{"formula": "α-In2Se3 vdW bilayer stacked AbBcA BaCcB with fourfold coordination in the two outer cation planes", "case": "atomic planes listed from the bottom, A/B/C for anions and a/b/c for cations", "xc": "DFT-LDA", "remark": "not checked against measurements; a layer's own planes slip at some shifts, so it may keep its form only by symmetry", "valence band edge E_v relative to the vacuum above the top surface [eV]": -5.114, "conduction band minimum relative to the top vacuum level [eV]": -4.623}
{"formula": "Mo3Al", "sg": "Pm-3n", "case": "interstitial chlorine, lowest-energy site, Cl coordinated by 3 Mo and 2 Al, relative to gas-phase Cl2", "xc": "PBEsol on rescaled r2SCAN geometries", "remark": "not checked against measurements", "energy of solution ΔE_sol (ZPE not included) [eV]": 6.00, "energy of dissolution (r2SCAN ZPVE included) [eV]": 6.05}
{"formula": "hexagonal Nb5Ge3", "case": "crystal structure from r2SCAN", "xc": "r2SCAN meta-GGA", "areal ballistic conductance for transport normal to the (0001) plane [×10¹⁵ S/m²]": 0.314, "areal ballistic conductance for transport normal to the (10-10) plane [×10¹⁵ S/m²]": 0.231, "areal ballistic conductance for transport normal to the (11-20) plane [×10¹⁵ S/m²]": 0.232, "areal ballistic conductance for transport normal to the (10-11) plane [×10¹⁵ S/m²]": 0.295}
{"formula": "InF3 (01-12) surface", "case": "reaction In* + F* + SiCl4(g) → InCl* + SiFCl3(g) at a top In atom (originally bonded to 6 F), 1.17 nm^2 surface supercell", "xc": "HSE06-D3(BJ)//r2SCAN+rVV10", "remark": "not checked against measurements", "energy change on ligand uptake [eV]": -0.88}
{"formula": "AlEt3 adsorbed on Si(111), with one CH3 on each top Si atom", "case": "undissociated, 0.87 molecules/nm²", "xc": "ωB97M-V//r2SCAN+rVV10", "remark": "not checked against measurements; counts from the monomer, though the vapour can be largely dimers", "E_slab+ads − E_slab − E_ads,free [eV]": -0.69}
{"formula": "gas-phase dissociation InMe2(NHtBu) → InMe2 + NHtBu", "xc": "PBE0-D3(BJ)//ωB97X-D3(BJ)", "remark": "not checked against measurements", "ΔE_diss(0 K) [eV]": 2.86}
{"formula": "Ti vacancy on Al-terminated L10 TiAl(111)", "case": "ideal surface with the energetically preferred termination", "xc": "RPBE", "remark": "the same calculation in r2SCAN missed its lab check on pure metals' adatoms; its lowest form is 2 × Al vacancy plus Al on Ti's site plus Al adatom; may include the magnetism of the slab's underside; uses lower magnetic states in which it wasn't relaxed; this ideal face wouldn't be stable in equilibrium", "migration barrier along [1-10] [eV]": 2.09, "energy difference ΔE (saddle point minus unreconstructed defect) for the [1-10] migration path [eV]": 1.11, "migration barrier across [1-10] [eV]": 2.09, "energy of the saddle point for diffusion perpendicular to [1-10] with respect to the unreconstructed defect [eV]": 1.11}
{"formula": "monoclinic hafnium(IV) oxide", "case": "fluorine substituting for oxygen, O site with Hf coordination number 3 and average bond distance 2.08 Å, supercell moment 0 μB for charge +1, 1 μB for charge 0", "xc": "HSE06 hybrid DFT", "remark": "from an extrapolated curve; such values missed their lab check", "Franck–Condon shift d_FC in charge state 0, from the geometry of charge state +1 [eV]": 0.71, "Huang–Rhys factor for lattice relaxation after the charge-state change +1 → 0, evaluated in charge state 0": 18}
{"formula": "gas-phase MoO2Br2···Si(OOH)(OSiH3)3 prereaction complex leading to MoO(OOSi(OSiH3)3)(OH)Br2", "case": "singlet; second reactant: a molecular model of a hydroperoxide; surface modeled: silica", "xc": "PBE0-D3(BJ)//ωB97X-D3(BJ)", "remark": "not checked against measurements", "enthalpy relative to the separated reactants at 298 K [kJ/mol]": -45.7}
{"formula": "Ir(111), with a quarter layer of O in fcc hollows (2×2)", "case": "surface Ir atom (bonded to H and 9 Ir; 1.2 Å below the adsorbate-free surface's top heavy atom) beside intact adsorbed SiHMe3, coverage 0.98 per nm²", "xc": "RPBE ΔSCF on r2SCAN+rVV10 geometries", "remark": "its lab check passed, but had no case like this; at best metastable, as a reacted form is lower", "iridium 4f7/2 electron binding energy below the Fermi level after calibration against a single experimental peak [eV]": 60.47, "Ir 4f7/2 BE shift from the substrate signal [eV]": -0.34}
{"formula": "Y in place of Hf paired with a vacancy of O at the 180° domain wall on (010) in polar orthorhombic (Pca21) Hf0.5Zr0.5O2", "case": "with the tetragonal pattern reversed and the polar layers in register, which is locally Pbca, cations ordered in planes that alternate along c, charge +1, defect at (0, 0, 0) and (-0.25, -0.25, -0.25) of the non-polar parent's cell, 3-fold O site, one defect per 53 Å² of wall", "xc": "PBEsol on r2SCAN+rVV10 geometries", "remark": "not checked against measurements; uncorrected for its images' field, which can attract the wall", "defect–domain-wall binding energy (positive = attractive) [eV]": -0.012, "absolute domain-to-domain energy difference of the defect [eV]": 0.642}
{"formula": "Y- and Nb-codoped o-HfO2 (Pca2₁), Y at 6.25% and Nb at 6.25% of the cation sublattice", "case": "zero pressure, single Hf28Y2Nb2O64 SQS realization, uniform (no nucleation or domain walls) switching through the tetragonal phase", "xc": "DFT-LDA", "remark": "not checked against measurements", "ferroelectric switching barrier [meV per formula unit]": 60.2, "relative energy of the reversed state (initial state = 0, dopants not redistributed) [meV per formula unit]": -3.0, "c-axis spontaneous polarization, half the polarization change on switching [μC/cm2]": 56.6}
{"formula": "H3PO4-mediated Si–N bond cleavage in the Si(NH2)2F-NH2 cluster model of SiN_x in water", "case": "extra explicit waters: 3, etchant: 1 M, mechanism: associative", "xc": "LC-ωPBE-D3(BJ)/SMD//B3LYP-D4", "remark": "this method missed its lab check; the change with temperature is unreliable; ωB97M-V's Si-N barriers are far below those from measured etch rates", "per-bond log10 TST rate (rate in s⁻¹) for 1 M etchant at T = 80 °C": 5.7, "per-bond log10 TST rate (rate in s⁻¹) for 1 M etchant at T = 160 °C": 7.3}
{"formula": "α-trisilicon tetranitride", "case": "hafnium substituting for silicon, Wyckoff 6c, CN = 4 (N), d_avg = 1.74 Å, growth conditions minimizing the formation energy, with μ_Hf − μ_Hf(element) = -2.99 eV and μ_Si − μ_Si(element) = -1.6 eV", "xc": "r2SCAN with HSE06 band edges", "remark": "not converged with the cell's size; an unsure finite-size correction; not checked against measurements", "formation energy in the -3 charge state with the Fermi level at the valence band maximum [eV]": 18.28, "formation energy in the -4 charge state with the Fermi level at the valence band maximum [eV]": 24.11}
{"formula": "180° domain boundary on (21-30) in wurtzite Al0.417Ga0.583N", "case": "IDB* inversion domain boundary, kinks every 2½ unit cells, wall step by motion of these kinks, one realization of random disorder on 216 sites", "xc": "r2SCAN+rVV10", "mean Al bond length in the bulk-like region of a domain [Å]": 1.892, "mean Ga bond length in the bulk-like region of a domain [Å]": 1.943, "Al mean bond length (domain wall) [Å]": 1.886, "Ga mean bond length (domain wall) [Å]": 1.936}
{"formula": "isolated Ne⁰–Hf⁰ atom pair", "case": "lowest electronic state found, relative to the separated-atom limit", "xc": "scalar-relativistic CCSD(T)", "remark": "not checked against measurements; lacks spin-orbit coupling, which matters here", "V(r = 2.8 Å) [eV]": 0.200, "V(r = 3 Å) [eV]": 0.123, "V(r = 3.25 Å) [eV]": 0.063}
{"formula": "ZnTe", "sg": "F-43m", "case": "Si on Zn's site", "xc": "HSE06 hybrid DFT", "nearest-neighbour Si–Zn distance, charge state -2 [Å]": 2.42, "silicon displacement from the lattice site in the -2 charge state [Å]": 2.25}
{"formula": "wurtzite GaN", "sg": "P63mc", "case": "interstitial Ni, charge +2, spin 1, about C3v symmetry, nucleus: Ni with 6 N at 2.08 to 2.33 Å and 6 Ga at 2.29 to 2.63 Å, part of the defect and with the most spin", "xc": "r2SCAN on HSE06 geometries", "remark": "not checked against measurements", "⁶¹Ni quadrupole coupling constant [MHz]": -1.25}
{"formula": "Al-for-Ni substitution at the Σ5 (310)[001] STGB of fluorite NiSi2", "case": "substitutional at a Ni site 0.9 Å from the GB plane, one solute per 0.92 nm²", "xc": "r2SCAN meta-GGA", "remark": "not checked against measurements", "solute segregation energy, referenced to a substitutional site in bulk NiSi2 (negative values favour segregation) [eV]": -0.82}
{"formula": "InMe3 adsorbed on bare wurtzite ZnO(10-10)", "case": "undissociated, 0.75 molecules/nm²", "xc": "r2SCAN+rVV10", "remark": "partly dissociated, with a bond stretched by over 18%; at best metastable, as a reacted form is lower in r2SCAN+rVV10", "E_def,surf [eV]": 0.73, "ΔE_def of the adsorbate [eV]": 1.63, "adsorbate-slab interaction energy, excluding deformation energies [eV]": -4.27, "adsorption energy contribution from nonlocal vdW correlation [eV]": -0.40}
{"formula": "Cu_6 cluster adsorbed on a freestanding MoS2 monolayer with a top-side S vacancy concentration of 1/16", "case": "lowest-lying isomer found, unreacted with the support", "xc": "r2SCAN+rVV10", "remark": "this method missed its lab check; each separated part has a vacancy of its own", "energy gain per atom on clustering of isolated adatoms (positive if clustering is favourable) [eV]": -0.28, "E_detach (one atom to an isolated adatom) [eV]": -0.06, "energy to split into supported clusters of 4 and 2 atoms [eV]": -0.13, "energy to split into supported clusters of 3 and 3 atoms [eV]": 0.03}
{"formula": "RuF2Cl + F channel of gas-phase RuF3Cl dissociation", "xc": "ωB97M-V//ωB97X-D3(BJ)", "remark": "not checked against measurements; a ground state's spin is unsure", "ΔE_diss(0 K) [eV]": 2.97}
{"formula": "the gas-phase dissociative electron attachment e⁻ + Ta(NtBu)H2 → Ta(NtBu)H + H⁻", "xc": "r2SCAN-D4//ωB97X-D3(BJ)", "remark": "not checked against measurements; a ground state's spin is unsure; lacks the spin-orbit correction", "thermochemical threshold at 0 K [eV]": 2.63}
{"formula": "molybdenum (110) (clean starting surface, added bromine coverage 4.8 nm⁻²)", "case": "recoil ejection of Br from the surface, PKA: outermost Br with 3 Br–Mo bonds to the surface, direction: outward normal, cell: 0.84 nm², temperature: 0 K", "xc": "r2SCAN molecular dynamics", "remark": "not checked against measurements; the fragment may still share charge with the slab where its flight was stopped", "estimated outward kinetic energy of the ejected Br atom after a recoil of 4.395 eV [eV]": 0.17}